Computed values

## rhombohedral Sc8C3N in R-3m, aluminum in an interstitial position (Al_i)
r2SCAN meta-GGA results
remark: for that concentration alone
single-atom aluminum binding energy in the host: -2.04 eV

## TiS in P63/mmc, interstitial Al
DFT (PBEsol) results
single-atom aluminum binding energy in the host: -4.77 eV
single-Al insertion potential: -1.59 V
relaxation volume of one Al interstitial: 18.1 Å^3
change in total cell magnetisation on addition of one aluminum atom: 0.00 μB

## Zr6N in P-31m, interstitial Al
r2SCAN meta-GGA results
remark: with the framework broken
single-atom aluminum binding energy in the host: -1.45 eV

## monoclinic YZr5N4 in C2/m, aluminum in an interstitial position (Al_i)
r2SCAN meta-GGA results
single-atom aluminum binding energy in the host: -2.28 eV
single-Al insertion potential: -0.76 V
relaxation volume of one Al interstitial: 18.0 Å^3
change in total cell magnetisation on addition of one aluminum atom: 0.00 μB

## hexagonal NiCu15 in P-6m2, aluminum in an interstitial position (Al_i)
r2SCAN meta-GGA results
remark: with one Cu atom pushed out of its site, with the framework broken
single-atom aluminum binding energy in the host: -2.31 eV

## HfZr2N in Cmc21, interstitial Al
r2SCAN meta-GGA results
single-atom aluminum binding energy in the host: -1.97 eV
single-Al insertion potential: -0.66 V
relaxation volume of one Al interstitial: 21.1 Å^3
change in total cell magnetisation on addition of one aluminum atom: 0.00 μB

## InP, aluminum in an interstitial position (Al_i)
r²SCAN+rVV10 results
remark: may include the filling of a band
single-atom aluminum binding energy in the host: -3.32 eV
single-Al insertion potential: -1.11 V

## orthorhombic Lu2W3O12, aluminum in an interstitial position (Al_i)
r2SCAN meta-GGA results
single-atom aluminum binding energy in the host: -1.65 eV
single-Al insertion potential: -0.55 V
relaxation volume of one Al interstitial: -48.4 Å^3
change in total cell magnetisation on addition of one aluminum atom: 1 μB